Simulation summary

1. free-standing HfO2 slab (parent phase: polar orthorhombic Pca21, orientation: (111), cation layers: 2), polar axis ∥ c, 4 (O → 2 F)/45 Å² on each face, +/− faces defined by as-cut P: r²SCAN on r²SCAN+rVV10 geometries (remark: not checked against measurements; the film left that phase as it relaxed, and what it became depends on the search; the phase may yet survive in DFT) surface excess energy per unit area, averaged over the top and bottom surfaces and referenced to the crystal and free HF and H2O at 0 K -1.118 J m-2, formation energy relative to bulk monoclinic P21/c and gas-phase HF and H2O at 0 K -722.1 meV per cation, reaction energy ΔE_r of the pristine film with HF, releasing H2O, per O replaced by 2 F (negative if favourable) -1.739 eV, vacuum level of the positively polarized surface relative to the negatively polarized surface -0.26 eV
2. substitutional Mn on the Al site at the Σ3 (111)[1-10] symmetric tilt grain boundary of CsCl-type NiAl, segregation site: most compressed Al, boundary area per solute atom = 0.57 nm²: DFT-r2SCAN (remark: not checked against measurements) solute binding energy relative to a substitutional site in bulk NiAl, negative if bound 0.05 eV
3. diamond cubic Si [Fd-3m], interstitial C next to interstitial H, charge 0, C1 symmetry, local vibrational mode: the 4th highest of 7: DFT-r2SCAN harmonic vibrational frequency shift on substituting ¹³C for the defect's ¹²C -22.4 cm^-1, isotopic shift Δν in the harmonic approximation (³⁰Si relative to ²⁸Si at a site 1.83 Å from the C of the defect) -3.8 cm^-1
4. freestanding buckled arsenene monolayer with one adsorbed Au atom: dielectric-dependent range-separated hybrid r²SCAN (remark: such values missed their lab check) donor level (0/+) above E_v 1.06 eV, donor ionization energy (0/+) 2.03 eV, ε(+1/0) − E_vac -5.24 eV, acceptor ionization energy (-/0) 2.16 eV, acceptor level (-/0) below E_c 0.92 eV, ε(0/-1) − E_vac -4.13 eV
5. amorphous-phase InGaZnO4, In atom (neighbours O at 2.07, 2.08, 2.15, 2.17 and 2.18 Å; nearest metal In at 3.19 Å; 4.97 Å from the defect) at an O vacancy (charge +1; the missing O was bonded to 2 In, 1 Ga and 1 Zn; nearest metals In at 2.1 Å, In at 2.2 Å, Ga at 2.4 Å, Zn at 2.5 Å and In at 3.2 Å): LAK on r²SCAN geometries (remark: not checked against measurements; a learned potential made the glass; the isotropic part lacks core polarization; this form is never the stable one in HSE06) isotropic hyperfine interaction with the indium-115 nucleus 38.4 MHz, principal hyperfine parameter A_ii of ¹¹⁵In (smallest in magnitude) 36.5 MHz, intermediate-magnitude principal value of the ¹¹⁵In hyperfine tensor 37.4 MHz, strongest principal hyperfine coupling to the indium-115 nucleus 41.3 MHz
6. elementary step CH3CH2CH2C* → CH3CH2CHC* + H* on the Ru/Si-terminated (110) surface of RuSi in the CsCl structure type: optB88-vdW//rev-vdW-DF2 (remark: the same calculation in rev-vdW-DF2 missed its lab check) activation energy (E_a) relative to the adsorbed reactant state 0.40 eV
7. V_W in a-Ta40W35Si25, averaged over sites: PBEsol on r²SCAN geometries (remark: not checked against measurements; a learned potential made the glass; only 2 sites gave a value; sites were chosen for an easy hop of the host's atom) vacancy migration barrier via a neighboring W atom 1.49 eV
8. dissociation of an isolated CuCl(OH2) molecule into Cu(OH2) and Cl⁻ upon capture of a free electron: CCSD(T)//ωB97X-D3(BJ) (remark: not checked against measurements) thermodynamic energy threshold E_thr at 0 K 1.31 eV
9. polar orthorhombic HfO2 containing Zr on 50% of the cation sites in a planar arrangement, adjacent cation planes normal to the a axis being filled in turn, fully relaxed Hf16Zr16O64 supercell, single-domain, x_1 along the long axis and x_3 along P, with P referenced to fluorite: DFT-PBEsol (remark: not checked against measurements) elastic stiffness C11 382 GPa, elastic stiffness C22 388 GPa, elastic stiffness C33 376 GPa, elastic stiffness C23 128 GPa, elastic stiffness C13 116 GPa, elastic stiffness C12 151 GPa
10. bare Cu(111) vs. amorphous Si3N4, NH2 and NH densities 4.3 and 4.3 nm⁻², initial uptake of tetrakis(tert-butoxo)hafnium after the inhibitor aniline (100 Pa; a layer with a one-molecule gap in each cell wherever it stays), precursor supplied at 10 Pa: transition-state theory on optB88-vdW//r²SCAN+rVV10 (no better than guessing on published processes) (remark: r2SCAN+rVV10 missed its lab check on sticking probabilities; first steps on ideal surfaces, not a film's selectivity; one patch of a glass that a learned potential made; the slab has a lower form; this approach missed its lab check on selectivity; uptake on Cu(111) is rough) log10 of the ratio of the uptake rate on Cu(111) to that on Si3N4 at 150 °C -0.5
11. the first transition state in the aqueous cleavage of the Hf-N bond of Hf(OH)3-NH2 (a cluster model of the oxidised surface of a nitride of Hf) by HF2⁻, 3 further explicit waters, etchant at 1 mol/L, a path on which the metal first binds the new group; at this point: Hf-F forms: B3LYP-D4/C-PCM Hf–N distance to the leaving group 2.409 Å, imaginary frequency magnitude 125 cm^-1, length of the forming Hf–F bond 2.853 Å, forming bond–leaving group bond angle 130 °
12. product complex of the gas-phase ligand exchange SiHCl3 + Al(N(CH3)2)3 → SiCl3N(CH3)2 + AlH(N(CH3)2)2, spin singlet: ωB97X-D3(BJ) distance between the Al and H atoms that become bonded in the reaction 1.59 Å, Al–H Mayer BO (bond made in the reaction) 1.03
13. hydroxylated α-cristobalite SiO2(101) with 4.9 single silanols per nm², reaction O-SiMe3* + AlCl3 → O-AlCl2* + SiMe3Cl (inhibitor's displacement; following O-H* + SiMe3(NMe2) → O-SiMe3* + HNMe2; the grafted Si is bonded to one O of the surface), 1.63 nm² surface cell: transition-state theory on rev-vdW-DF2//r²SCAN+rVV10 (remark: not checked against measurements; a higher saddle may lie on the way; other bonds change too) log10 r (r in s⁻¹ per free site), from the gas phase at 1 Torr and 300 °C 1.2, log10 r (r in s⁻¹ per free site), from the gas phase at 1 Torr and 400 °C 1.1, base-10 logarithm of the rate constant (s⁻¹) at 100 °C, with the adsorbed state as the initial state -4.5, base-10 logarithm of the rate constant (s⁻¹) at 200 °C, with the adsorbed state as the initial state -1.0, base-10 logarithm of the rate constant (s⁻¹) at 300 °C, with the adsorbed state as the initial state 1.3, base-10 logarithm of the rate constant (s⁻¹) at 400 °C, with the adsorbed state as the initial state 2.9
14. the aqueous cleavage of the Si-N bond of SiF3-N(SiH3)2 (a cluster model of silicon nitride) by HF, 3 further explicit waters, etchant at 1 mol/L, associative path: LC-ωPBE-D3(BJ)/SMD//B3LYP-D4 (remark: this method missed its lab check) G_rel of the 3rd intermediate (adduct, T = 25 °C, zero at isolated reactants) -34.5 kJ/mol, ΔG(isolated reactants → Si–N cleavage TS4) at 25 °C -16.5 kJ/mol, ΔG_PC relative to isolated reactants (T = 25 °C) -38.2 kJ/mol
15. α-PbO2-structured TiO2 with 1 Pb replacing Ti and 1 vacant O site for every 8 formula units, energetically preferred among sampled configurations, mechanically free, P1 structure: r²SCAN+rVV10 (remark: not checked against measurements; the α-PbO2-type cell is partly reconstructed; the α-PbO2-type cell's phonons weren't tested) min. lattice const. 4.654 Å, second-longest lattice constant 5.044 Å, longest lattice parameter 5.472 Å, V/Z 32.05 Å3, Δr_max from ideal atomic positions 1.17 Å
16. CaF2-type nickel disilicide, r2SCAN lattice parameters and atomic positions: r²SCAN + Boltzmann transport with a constant relaxation time (remark: this method missed its lab check on Hall coefficients for a constant mean free path; the mean Hall coefficient's sign depends on the scattering that is assumed) normal Hall coefficient at 295 K (low field, negative for n-type conduction) 3.51 ×10⁻¹⁰ m³/C